Calculated properties

reaction Ti(N(CH3)2)4(g) + 2/3 Si3H8(g) → TiSi2(s) + 4 CH3NCH2(g) + 14/3 H2(g) by optB88-vdW//rev-vdW-DF2 (remark: this method missed its lab check, putting depositions too far uphill) => reaction energy from total electronic energies 4.91 eV, Gibbs free energy change at 200 °C for gaseous reactants and products each at 1 bar -0.11 eV, Gibbs free energy change at 300 °C for gaseous reactants and products each at 1 bar -0.99 eV, Gibbs free energy change at 400 °C for gaseous reactants and products each at 1 bar -1.88 eV
Ru (ruthenium), vanadium on a lattice site by RPBE (remark: the same calculation in PBEsol missed its lab check) => defect relaxation volume -0.4 Å³, formation energy sensitivity to equibiaxial tensile strain in the (001) plane, ∂E_form/∂ε 16 meV/%, strain derivative of the defect formation energy under uniaxial tension along [100] 6 meV/%
amorphous In-Ga oxide (In:Ga = 1:5), In atom (bonded to 5 O at 2.09 to 2.16 Å), defect-free, quenched sample 2 by HSE06 on r2SCAN geometries (remark: such values missed their lab check, which had only other elements; a learned potential made the glass) => QCC C_Q for In-115 151 MHz
SnPdMgLi in F-43m, no. 216, r²SCAN geometry by DFT-PBEsol => specific Sharvin conductance, (001) plane 0.618 ×10¹⁵ S/m², specific Sharvin conductance, (110) plane 0.617 ×10¹⁵ S/m², specific Sharvin conductance, (111) plane 0.642 ×10¹⁵ S/m²
amorphous In-Ga-Zn oxide (In:Ga:Zn = 2:1:1), O atom (bonded to 2 In and 1 Ga; 3.17 Å from the defect) at an O vacancy (charge +2; the missing O was bonded to 2 In and 2 Zn; nearest metals Zn at 1.8 Å, Zn at 2.1 Å, In at 2.3 Å, In at 2.7 Å and Ga at 3.3 Å) by DFT (r2SCAN) (remark: such values missed their lab check; a learned potential made the glass; includes a lasting rearrangement of the glass) => NQCC C_Q for ¹⁷O 4.32 MHz, EFG tensor asymmetry 0.41
Ga3Pd7 in C2/m, no. 12, structure optimized with r2SCAN, axes chosen so that a > c > b by LAK => resistivity scaling figure of merit ρλ (constant-λ approximation, from orientation-averaged σ) 18.4 ×10⁻¹⁶ Ω m²
baddeleyite-type hafnium oxide, Al dopant on a Hf site (Al_{Hf}), charge 0, spin 1/2, about C1 symmetry, nucleus: O with 3 Hf at 2.04 to 2.17 Å, 2.74 Å from the atom with the most spin by hybrid DFT (HSE06) (remark: a lower, rearranged state exists) => principal component of A(¹⁷O) with the smallest absolute value -1.67 MHz, oxygen-17 hyperfine interaction tensor eigenvalue with the middle absolute value -1.99 MHz, principal component of A(¹⁷O) with the largest absolute value -23.3 MHz, A_iso^core(¹⁷O) 5.88 MHz
amorphous Al2O3 with 7.2 OH per nm², bis(tert-butylimido)bis(dimethylamido)molybdenum adsorbed on a full inhibitor layer of butylphosphonic acid (bound by BuPO3H2 + OH* → PC4H10O3* + H2O; 5.4 per nm²), less one molecule per cell,, 1.11 nm² cell by optB88-vdW//r2SCAN+rVV10 (remark: not checked against measurements; crowded by its periodic images; one patch of a glass that a learned potential made; the reference layer relaxed to a lower form; the slab has a lower form) => adsorption energy of the intact molecule, negative when bound -1.28 eV